DFT results

formula & symmetry & system & measured & theory & remark & result \\
\hline
In$_{2}$C & No. 139 & - & - & r2SCAN & - & magnetic moment per atom 0.00 Bohr magnetons per atom \\
(321) tetragonal indium monotelluride surface & - & - & - & r2SCAN+rVV10 & - & surface energy per unit area 0.35 J m⁻² \\
K$_{8}$SrMgW$_{4}$ReO$_{20}$(AsO$_{4}$) & No. 1 & no spin & - & HSE06 & - & calculated band gap 4.21 eV \\
Ba3Ni2SeO9 & R3m & - & - & r2SCAN+U & - & largest atomic magnetic moment 1.63 Bohr magnetons; μ$_{0M}$ 0.00 T; energy of the lowest non-ferromagnetic order relative to the ferromagnetic state -7 meV per magnetic atom \\
InV$_{2}$O$_{4}$ & No. 141 & - & - & r2SCAN+U & - & calculated density 5.68 g/cm^3; formation energy with respect to competing phases 55 meV per atom \\
Mg$_{2}$InO$_{4}$ & No. 11 & - & - & r2SCAN & - & calculated density 4.63 g/cm^3; formation energy with respect to competing phases 105 meV per atom; cohesive energy of the solid 4.71 eV atom⁻¹ \\
AgZrO3 & P21 & - & - & r2SCAN & - & calculated density 6.51 g/cm^3; formation energy with respect to competing phases 30 meV per atom; cohesive energy of the solid 5.69 eV atom⁻¹ \\
Mo9Si & P63/mmc & - & - & r2SCAN & - & calculated density 9.39 g/cm^3; formation energy with respect to competing phases 331 meV per atom; cohesive energy of the solid 5.33 eV atom⁻¹; total density of states (TDOS) at E$_{F}$ 0.58 per eV per atom \\
Ti5Co8Rh2In5 & I4/m & - & - & r2SCAN & - & V/N 14.4 Å3/atom \\
Sr$_{3}$VSb$_{3}$ & No. 64 & - & - & r2SCAN & - & calculated density 4.64 g/cm^3; formation energy with respect to competing phases 81 meV per atom; cohesive energy of the solid 3.48 eV atom⁻¹ \\
Nb6InBi & Pm-3 & - & - & r2SCAN+rVV10 & - & calculated density 9.72 g/cm^3; cohesive energy of the solid 5.79 eV atom⁻¹; total density of states (TDOS) at E$_{F}$ 1.356 per eV per atom \\
thulium sesquisulfide & No. 193 & - & Tm2S3 (cubic): band gap = 2.43 eV & GW (G0W0@r2SCAN) & 4f levels left out & calculated band gap 3.02 eV \\
BaSrYTaO6 & P42/n & - & - & r2SCAN & - & calculated smallest direct band-gap energy E$_{g}$,dir 4.18 eV \\
Li$_{4}$Mn$_{8}$Fe$_{3}$GaO$_{16}$ & No. 115 & - & - & r2SCAN+U & - & V/N 12.2 Å3/atom \\
(121) LaMoO$_{3}$ surface & No. 62 & - & - & r2SCAN+U & - & surface energy per unit area 1.46 J m⁻² \\
Nb$_{8}$C & No. 12 & - & - & r2SCAN & - & magnetic moment per atom 0.00 Bohr magnetons per atom \\